Calculated properties

formula	symmetry	system	theory	remark	ionization potential [eV]	experimental value
RbLaSe2	R-3m, no. 166	(11-20) surface plane, 13.2 Å film	optB88-vdW	-	4.22	-
ordered Mg0.4Cd0.6Te	I-4m2, no. 119	(100) surface plane, 9.2 Å film	hybrid DFT (HSE06)	-	6.01	-
Sn3S4Se2	C2/m, no. 12	nanosheet, 2 layers	r2SCAN+D3(BJ)	-	6.44	-
UO2F2	-	S substituting for F in a sheet, 1 in 14	DFT (PBEsol)	doubtful: the result may have an error that comes from the set-up or the analysis	8.55	-
ordered CdS0.75Te0.25	Cm, no. 8	(010) surface plane, 6.4 Å film	r2SCAN+rVV10	-	6.06	-
Mg3SSe2	Cc, no. 9	(010) surface plane, 18.6 Å film	TASK	-	6.48	-
ZrTeHI	-	nanosheet	GAM	doubtful	4.38	-
RaFAt	P4/nmm, no. 129	(101) surface plane, 8.3 Å film	HISS	-	4.86	-
lead metastannate	C2/m, no. 12	(110) surface plane, 12.7 Å film	DFT (r2SCAN)	-	5.61	-
ordered PbSe0.4Te0.6	I4/mmm, no. 139	(100) surface plane, 4.5 Å film	mBEEF	-	5.01	-
Hf4TiSSe9	Cm	sheet, 1 layer	vdW-DF3-opt1	-	5.67	-
Bi2SSeI2	-	chlorine-on-iodine substitution (Cl(I)) (site 2 of 2) in a sheet, 1 in 12	hybrid DFT (HSE06)	doubtful	6.62	-
gallium(III) antimonide	P42/mnm, no. 136	(001) surface plane, 4.3 Å film	DFT (r2SCAN)	-	5.43	GaSb (F-43m): ionisation energy 4.76 eV
Rb2PoBr6	Fm-3m, no. 225	(111) surface plane, 18.7 Å film	TASK	-	6.79	-
K2PbSn2Se4	C2/m, no. 12	(010) surface plane, 4.2 Å film	hybrid DFT (HSE06)	-	5.04	-
ordered RbCl0.8I0.2	C2/m, no. 12	(100) surface plane, 13.7 Å film	DFT (PBEsol)	-	4.40	-
thallium hexafluorogermanate	P-3m1, no. 164	(11-20) surface plane, 5.8 Å film	DFT (r2SCAN)	-	7.72	-
LaS2	Pnma	(100) surface, 4.0 Å film	r2SCAN+D3(BJ)-ATM	-	6.23	-
BeCdSe2	Pmc21, no. 26	(010) surface plane, 13.9 Å film	DFT (PBEsol)	-	5.47	-
Ta2Cr2O11	R-3m	sheet, 2 layers	N12-SX	-	9.47	-
AuCuGa2O4	P-6m2, no. 187	(11-20) surface plane, 6.0 Å film	DFT (r2SCAN)	-	4.88	-
HgTeCl	P-1, no. 2	nanosheet, 4 layers	HSE06+D3	-	5.77	-
Ba2NH	P-3m1	(11-20) surface, 5.8 Å film	DFT-LDA	-	2.26	-
MgZn2O3	P-3m1, no. 164	(11-20) surface plane, 6.0 Å film	optB88-vdW	-	5.04	-